{"compound": "Cs2AuI", "space_group": "P4/mmm", "method": "SevenNet-l3i5 (machine-learned potential)", "incompressibility [GPa]": 12}
{"compound": "LiCaCoH6", "space_group": "F-43m", "method": "DFT-LDA", "incompressibility [GPa]": 55}
{"compound": "Ca3Pd6Sn2Pb", "space_group": "C2/m", "method": "MACE-MPA-0 (machine-learned potential)", "incompressibility [GPa]": 34}
{"compound": "Nb2WAlC2", "space_group": "P6_3mc", "method": "DFT (PBEsol)", "incompressibility [GPa]": 234}